DFT results

PBE0-D3(BJ)/SMD//B3LYP-D4 gives breaking of the Si–O bond in the SiO2 model compound Si(OSiH3)2(OH)-OSiH3 by the HO2⁻ ion (its O–O bond remaining unbroken) under aqueous conditions (associative pathway, 3 additional explicit waters, etchant concentration 1 mol/L) (remark: this method missed its lab check; the change with temperature is unreliable) a log₁₀(k_TST/s⁻¹) per bond (80 °C, [etchant] = 1 M) of 2.4.
PBE0-D3(BJ)/SMD//B3LYP-D4 predicts that the aqueous-phase reaction in which the HO2⁻ anion oxidizes the Si-H bond of a SiH(SiH3)2-H cluster used to model silicon (1 further explicit water, etchant at 1 mol/L, multistep oxidation) (remark: this method missed its lab check; the change with temperature is unreliable; with so few waters the separated reactants lie too high, so the etchant seems too reactive) has a log₁₀(k_TST/s⁻¹) per bond (80 °C, [etchant] = 1 M) of 3.4.
ωB97M-V/C-PCM//B3LYP-D4 predicts that the aqueous cleavage of the Si-O bond of SiF3-OAs(OH)2 (a cluster model of arsenic-doped oxide) by acid hydrolysis with H3O⁺ (associative pathway, 3 additional explicit waters, etchant concentration 1 mol/L) (remark: this method missed its lab check; the change with temperature is unreliable; probably too high, as the hydronium must stay beside the bond) has a log₁₀(k_TST/s⁻¹) per bond (80 °C, [etchant] = 1 M) of 0.2 and a log₁₀(k_TST/s⁻¹) per bond (160 °C, [etchant] = 1 M) of 0.3.
r2SCAN-D4/SMD//B3LYP-D4 predicts that Si–N bond cleavage in Si(NHSiH3)3-NH2 (silicon nitride cluster model) via acid hydrolysis with aqueous H3O⁺ (associative pathway, 3 additional explicit waters, etchant concentration 1 mol/L) (remark: this method missed its lab check; the change with temperature is unreliable; ωB97M-V's Si-N barriers are far below those from measured etch rates) has a log₁₀(k_TST/s⁻¹) per bond (80 °C, [etchant] = 1 M) of 8.0 and a log₁₀(k_TST/s⁻¹) per bond (160 °C, [etchant] = 1 M) of 7.4.
LC-ωPBE-D3(BJ)/SMD//B3LYP-D4 gives the aqueous etch step in which H2O cleaves the Si-Si bond of SiH(GeH3)(SiH3)-SiH3 (cluster model of SiGe) (pure water, 3 explicit water molecules added, direct reaction, no adduct formed) (remark: this method missed its lab check; the change with temperature is unreliable) a log10 of the Eyring rate constant per bond (s⁻¹) in pure water at 80 °C of -11.0 and a log10 of the Eyring rate constant per bond (s⁻¹) in pure water at 160 °C of -8.1.
ωB97M-V/C-PCM//B3LYP-D4 gives aqueous Mo-O scission with H2PO4⁻ as the etching species (MoO2(OH)-OMoO2OH cluster for MoO3) (3 additional explicit H₂O, etchant at 1 mol L⁻¹, path starting with binding of the new group at the metal center) (remark: this method missed its lab check; the change with temperature is unreliable; the vibrations don't confirm a saddle; the metal has fewer neighbors than in many solids, so may react far more easily than its film; the metal may hold too few waters; ωB97M-V's barriers on metals are below measured ones; forms with a further bridge, which can be much lower, were left out) a log₁₀(k_TST/s⁻¹) per bond (80 °C, [etchant] = 1 M) of 6.9 and a log₁₀(k_TST/s⁻¹) per bond (160 °C, [etchant] = 1 M) of 8.0.
PBE0-D3(BJ)/SMD//B3LYP-D4 predicts that Si–O bond cleavage in SiF3-OPO(OH)2 (phosphosilicate glass model cluster) via acidic hydrolysis with aqueous H3O⁺ (associative pathway, 3 additional explicit waters, etchant concentration 1 mol/L) (remark: this method missed its lab check; the change with temperature is unreliable; probably too high, as the hydronium must stay beside the bond) has a log₁₀(k_TST/s⁻¹) per bond (80 °C, [etchant] = 1 M) of 7.3 and a log₁₀(k_TST/s⁻¹) per bond (160 °C, [etchant] = 1 M) of 6.2.
PBE0-D3(BJ)/SMD//B3LYP-D4 gives aqueous-phase scission of the gallium–oxygen bond in Ga(OH)2(H2O)-OGa(OH)2(H2O) (a molecular model for Ga2O3) by the F⁻ ion (3 additional explicit H₂O, etchant at 1 mol L⁻¹, path starting with binding of the new group at the metal center) (remark: this method missed its lab check; the change with temperature is unreliable; the metal has fewer neighbors than in many solids, so may react far more easily than its film; the metal may hold too few waters; ωB97M-V's barriers on metals are below measured ones; forms with a further bridge, which can be much lower, were left out) a log₁₀(k_TST/s⁻¹) per bond (80 °C, [etchant] = 1 M) of 6.4.
DLPNO-CCSD(T)/CBS//B3LYP-D4 plus ωB97M-V/SMD solvation gives the cleavage of the Si–H bond in the silicon cluster model Si(SiH3)3–H by HF in aqueous solution (reactants plus 3 explicit H2O, etchant conc. 1 M, direct non-adduct route) (remark: this method missed its lab check; the change with temperature is unreliable) a log₁₀(k_TST/s⁻¹) per bond (80 °C, [etchant] = 1 M) of -7.0.
PBE0-D3(BJ)/SMD//B3LYP-D4 gives the aqueous oxidation of the Si-H bond of Si(GeH3)(SiH3)2-H (a cluster model of SiGe) by HO2⁻ (3 further explicit waters, etchant at 1 mol/L, multistep oxidation) (remark: this method missed its lab check; the change with temperature is unreliable) a log₁₀(k_TST/s⁻¹) per bond (80 °C, [etchant] = 1 M) of -0.2.
PBE0-D3(BJ)/SMD//B3LYP-D4 gives the scission by HF(aq) with H3PO4(aq) of the Si–N bond in the Si(NHSiH3)2F-NHSiH3 cluster model of SiN_x (3 additional explicit water molecules, 1 M preassociated etchant, associative pathway) (remark: this method missed its lab check; the change with temperature is unreliable; ωB97M-V's Si-N barriers are far below those from measured etch rates) a decadic logarithm of the Eyring–Polanyi rate per bond in s⁻¹ at 80 °C with the pre-formed etchant complex at 1 mol dm⁻³ of 2.6 and a decadic logarithm of the Eyring–Polanyi rate per bond in s⁻¹ at 160 °C with the pre-formed etchant complex at 1 mol dm⁻³ of 4.7.
PBE0-D3(BJ)/SMD//B3LYP-D4 gives Si-Si scission by HF2⁻(aq) (Si model cluster: Si(SiH3)2(OH)-SiH3) (associative pathway, 6 additional explicit waters, etchant concentration 1 mol/L) (remark: this method missed its lab check; the change with temperature is unreliable) a log₁₀(k_TST/s⁻¹) per bond (80 °C, [etchant] = 1 M) of -1.5.